Computed values

Compound  Case  Theory  Remark  Result
a parallel bilayer of ZrS2 on H-MoTe2 in AbA BcA stacking  sites lettered from the bottom, anions in capitals, strained to a common lattice  optB86b-vdW  not checked against measurements; rough, as the gap is nearly or fully closed; sensitive to the choice of valence shells  interlayer spacing between the facing atomic planes 3.118 Å
monolayer α-In2Se3 (tetrahedral side up) atop monolayer α-In2Se3 (tetrahedral side down) in the AbBcA BaCcB arrangement  stacking listed bottom to top, anions in uppercase  optB86b-vdW  not checked against measurements; a layer's own planes slip at some shifts, so it may keep its form only by symmetry; sensitive to the choice of valence shells  interlayer spacing between the facing atomic planes 2.931 Å
a bilayer of α-In2Se3-type In2S3 (fourfold side down) in AbBcA BaAcB stacking  sites lettered from the bottom, anions in capitals  optB86b-vdW  not checked against measurements; rough, as the gap is nearly or fully closed; a layer's own planes slip at some shifts, so it may keep its form only by symmetry; sensitive to the choice of valence shells  interlayer spacing between the facing atomic planes 2.920 Å
R-type H-MoTe2 homobilayer with AbA BcB registry  at 8 GPa vertical pressure, sites listed from the bottom up, capitals for anions  r2SCAN+rVV10  not checked against measurements  interlayer spacing between the facing atomic planes 2.917 Å; electrostatic potential step (vacuum above minus below) -134.0 mV; interlayer shear mode of rigid layers 29.9 cm-1; interlayer breathing mode of rigid layers 48.6 cm-1; splitting of the top two valence bands at K 172 meV; mean electrostatic potential at the upper layer's atoms minus the lower's -127.6 mV
2L ZrSe2 with antiparallel AbC-AcB stacking order  stacking listed bottom to top, anions in uppercase  optB86b-vdW  not checked against measurements; sensitive to the choice of valence shells  interlayer spacing between the facing atomic planes 3.072 Å
WSSe/WSe2 heterobilayer with AbA BaB stacking (WSSe on top, Se-W-S from bottom to top)  site order bottom to top, uppercase = anion, coherently strained layers  optB86b-vdW  not checked against measurements; sensitive to the choice of valence shells  interlayer spacing between the facing atomic planes 3.200 Å
parallel-aligned InSe homobilayer with AbbA-BccB stacking order  at 8 GPa vertical pressure, sites listed from the bottom up, capitals for anions  DFT-LDA  not checked against measurements  interlayer spacing between the facing atomic planes 2.296 Å; electrostatic potential step (vacuum above minus below) -22.3 mV; interlayer shear mode of rigid layers 32.4 cm-1; interlayer breathing mode of rigid layers 54.0 cm-1; mean electrostatic potential at the upper layer's atoms minus the lower's -17.9 mV
a bilayer of WSSe (S-W-Se from the bottom) in AbA CbC stacking  sites lettered from the bottom, anions in capitals  r2SCAN+rVV10  -  interlayer spacing between the facing atomic planes 3.291 Å; interlayer shear mode of rigid layers 11.0 cm-1; interlayer breathing mode of rigid layers 24.8 cm-1
parallel-stacked bilayer MoSe2 in AbA BcB registry  +4% in-plane biaxial strain, sites labeled bottom to top, uppercase for anions and lowercase for cations  r2SCAN+rVV10  not checked against measurements  interlayer spacing between the facing atomic planes 3.172 Å; electrostatic potential step (vacuum above minus below) -62.8 mV; interlayer shear mode of rigid layers 17.5 cm-1; interlayer breathing mode of rigid layers 29.6 cm-1; splitting of the top two valence bands at K 67 meV; mean electrostatic potential at the upper layer's atoms minus the lower's -61.0 mV